| Crystal | Space group | Case | Method | Remark | Formation energy [eV/atom] | experiment |
|---|---|---|---|---|---|---|
| Ta2AsP | Imm2 | - | DFT-PBEsol | - | -0.80 | - |
| VCo₂Sn | No. 225 | - | rSCAN | doubtful: it includes the strain energy of another functional's geometry | -0.09 | - |
| Zn3Cd3S2Se2Te2 | Pm | 1 + 1 superlattice | DFT-r2SCAN | doubtful: it includes the strain energy of another functional's geometry | -0.72 | - |
| La₄Sb₂F₄BrCl | No. 25 | SL with (m, n) = (1, 1) | revPBE+D3(BJ) | doubtful: it includes the strain energy of another functional's geometry | -2.68 | - |
| siderite (iron(II) carbonate) | No. 167 | - | DFT-PBEsol | - | -1.21 | formation enthalpy = -740.6 kJ/mol, or -1.535 eV/atom (298 K) |
| InGaNAs | No. 6 | SL with (m, n) = (1, 1) | DFT (LDA) | - | -0.14 | - |
| Ga₃Sb₂As | No. 115 | - | PET-OMat-S (machine-learned potential) | - | -0.18 | - |
| Cr3Si-type Mo₃Pt | - | - | PET-MAD-S 1.6 (machine-learned potential) | - | -0.11 | - |
| Ti2TaNbRu4 | P4/mmm | 2 + 2 superlattice | DFT-PBE | - | -0.51 | - |
| YScIn | No. 156 | SL with (m, n) = (2, 2) | LAK | doubtful: it includes the strain energy of another functional's geometry | -0.41 | - |
| vacancy-ordered double perovskite cesium chlorostannate | - | - | MS2 | doubtful: it includes the strain energy of another functional's geometry | -1.70 | - |
| ZrSnSe₄ | No. 65 | - | SCAN | doubtful: it includes the strain energy of another functional's geometry | -0.76 | - |
| Ga₃P₂As | No. 8 | - | MACE-MPA-0 (machine-learned potential) | - | -0.40 | - |
| V₄Ga₂PN | No. 164 | SL with (m, n) = (1, 1) | DFT-PBEsol | doubtful: it includes the strain energy of another functional's geometry | -0.58 | - |
| PdPtTe₂Se₂ | No. 156 | SL with (m, n) = (1, 1) | SevenNet-l3i5 (machine-learned potential) | doubtful: it relaxed to a cell whose proportions differ from the given one's by over 8% | -0.35 | - |
| In3GaTeSeS2 | P3m1 | 1 + 1 superlattice | DFT (LDA) | doubtful: it includes the strain energy of another functional's geometry | -0.51 | - |
| CrMoN₂ | No. 156 | SL with (m, n) = (2, 2) | SevenNet-0 (machine-learned potential) | - | -0.42 | - |
| ReMoSSeTe₂ | No. 156 | SL with (m, n) = (1, 1) | rev-vdW-DF2 | - | -0.25 | - |
| In₃GaTe₂S₂ | No. 156 | - | DFT (LDA) | doubtful: it includes the strain energy of another functional's geometry | -0.44 | - |
| titanium(IV) selenide | No. 122 | - | SevenNet-l3i5 (machine-learned potential) | - | -0.86 | - |
| SrCaH4 | P4/mmm | 1 + 1 superlattice | DFT-PBE | - | -0.53 | - |
| Ti2PdPtGeSi | Pmm2 | 1 + 1 superlattice | revTPSS | - | -0.74 | - |
| ordered CdS₀.₅Se₀.₅ | No. 115 | - | DFT-PBE | - | -0.62 | - |
| ordered Hf₀.₅Ti₀.₅N | No. 187 | - | MACE-MPA-0 (machine-learned potential) | - | -1.73 | - |
| WZ aluminium arsenide | - | - | DFT-PBE | - | -0.48 | AlAs (F-43m): formation enthalpy = -29 kcal/mol, or -0.629 eV/atom |
| WCrN2 | P63/mmc | - | DFT-PBEsol | - | -0.59 | - |
| NbW3 | R-3m | - | PW91 | doubtful: it includes the strain energy of another functional's geometry | -0.06 | - |
| HfTiZr2N4 | Pmm2 | 2 + 2 superlattice | MACE-MPA-0 (machine-learned potential) | - | -1.69 | - |
| TaNbMo₂As₄ | No. 2 | SL with (m, n) = (2, 2) | DFT-PBE | - | -0.38 | - |
| Ni₄Co | No. 87 | - | DFT-PBEsol | - | 0.00 | - |
| AuCuSn₂ | No. 51 | - | DFT-PBE | - | -0.09 | - |
| Sc₂AlGaN₄ | No. 156 | SL with (m, n) = (2, 2) | DFT-PBEsol | - | -1.34 | - |